compound, symmetry, theory, result
trigonal RbYHgCl6, "P-31c, No. 163", r²SCAN+rVV10, zz component of the Hg electric-field-gradient tensor in its principal axis system -0.30 ×10²¹ V/m²; η of the EFG at Hg 0.00; absolute value of the nuclear quadrupole coupling constant of mercury 2.82 MHz; Hg NQR frequency ν_NQR (highest line) 1.41 MHz
monoclinic AuC3NH5Cl, "P21/m, No. 11", r²SCAN+rVV10, zz component of the N electric-field-gradient tensor in its principal axis system 0.64 ×10²¹ V/m²; η of the EFG at N 0.51; absolute value of the nuclear quadrupole coupling constant of nitrogen 0.319 MHz; N NQR frequency ν_NQR (highest line) 0.280 MHz; zz component of the Au electric-field-gradient tensor in its principal axis system -62.5 ×10²¹ V/m²; η of the EFG at Au 0.01
Pd3Pt2Zn, Cmmm, DFT (r2SCAN), zz component of the Pt electric-field-gradient tensor in its principal axis system 1.13 ×10²¹ V/m²; η of the EFG at Pt 0.88
orthorhombic PtAuSn2, "Pmmn, No. 59", DFT (r2SCAN), zz component of the Pt electric-field-gradient tensor in its principal axis system 13.8 ×10²¹ V/m²; η of the EFG at Pt 0.42; zz component of the Au electric-field-gradient tensor in its principal axis system 31.2 ×10²¹ V/m²; η of the EFG at Au 0.33; absolute value of the nuclear quadrupole coupling constant of gold 413 MHz; Au NQR frequency ν_NQR (highest line) 210 MHz
monoclinic Y4IrCl5, "C2/m, No. 12", r²SCAN+rVV10, zz component of the Ir electric-field-gradient tensor in its principal axis system 31.2 ×10²¹ V/m²; η of the EFG at Ir 0.17; absolute value of the nuclear quadrupole coupling constant of iridium 616 MHz; Ir NQR frequency ν_NQR (highest line) 310 MHz
hexagonal LaAu3Al, "P63/mmc, No. 194", DFT (r2SCAN), zz component of the Au electric-field-gradient tensor in its principal axis system -21.7 ×10²¹ V/m²; η of the EFG at Au 0.23
rhombohedral Ag6OsF12, "R-3, No. 148", DFT (r2SCAN), zz component of the Ag electric-field-gradient tensor in its principal axis system -5.16 ×10²¹ V/m²; η of the EFG at Ag 0.86; zz component of the Os electric-field-gradient tensor in its principal axis system 4.46 ×10²¹ V/m²; η of the EFG at Os 0.00; absolute value of the nuclear quadrupole coupling constant of osmium 92.7 MHz; Os NQR frequency ν_NQR (highest line) 46.3 MHz
hexagonal ZrPdGa, "P-6m2, No. 187", DFT (r2SCAN), zz component of the Zr electric-field-gradient tensor in its principal axis system -4.77 ×10²¹ V/m²; η of the EFG at Zr 0.02; absolute value of the nuclear quadrupole coupling constant of zirconium 20.3 MHz; Zr NQR frequency ν_NQR (highest line) 6.08 MHz; η of the EFG at Pd 0.03
Cr6Rh5Pt, Immm, DFT (r2SCAN), zz component of the Pt electric-field-gradient tensor in its principal axis system 4.27 ×10²¹ V/m²; η of the EFG at Pt 0.20
orthorhombic Ba6Ag5Au, "Cmmm, No. 65", DFT (r2SCAN), zz component of the Au electric-field-gradient tensor in its principal axis system 1.21 ×10²¹ V/m²; η of the EFG at Au 0.66; absolute value of the nuclear quadrupole coupling constant of gold 16.0 MHz; Au NQR frequency ν_NQR (highest line) 8.57 MHz
Sr2MgIr2Ga, Ibam, DFT (r2SCAN), zz component of the Ir electric-field-gradient tensor in its principal axis system -4.49 ×10²¹ V/m²; η of the EFG at Ir 0.96; absolute value of the nuclear quadrupole coupling constant of iridium 88.5 MHz; Ir NQR frequency ν_NQR (highest line) 50.6 MHz
V2Ni6Pt, C2/m, DFT (r2SCAN), zz component of the Pt electric-field-gradient tensor in its principal axis system -20.1 ×10²¹ V/m²; η of the EFG at Pt 0.42